r²SCAN+rVV10 predicts that a single Os adatom on monolayer MoSe2 (remark: the adatom is metastable, as it's lower once it enters or rearranges the surface) has a shortest distance to an Se atom at the most stable adsorption site of 2.33 angstrom, a height above the topmost atom of the clean surface at the most stable adsorption site of 1.11 angstrom, a Bader charge in the most favourable adsorption site of 0.13 e and an absolute Hirshfeld spin moment of the adatom at its most stable site of 1.18 Bohr magnetons. r²SCAN+rVV10 gives a single B adatom on monolayer WSe2 (remark: a lower site may have been missed; the adatom is metastable, as it's lower once it enters or rearranges the surface) a shortest distance to an Se atom at the most stable adsorption site of 1.93 angstrom, a height above the topmost atom of the clean surface at the most stable adsorption site of -0.07 angstrom, a Bader charge in the most favourable adsorption site of 0.46 e and an absolute Hirshfeld spin moment of the adatom at its most stable site of 0.01 Bohr magnetons.